DFT results

Q: What does rev-vdW-DF2 give for SiH₃N(CH₃)₂ on NbSi₂(10-12) with Si termination and an Br precoverage of 6.5 per nm² (1.53 nm² cell) (remark: the surface itself rearranges)?
A: The C–N bond length in the adsorbate is 1.46 Å, the N–Si bond length in the adsorbate is 1.73 Å and the largest Si-H bond length inside the adsorbate is 1.50 Å.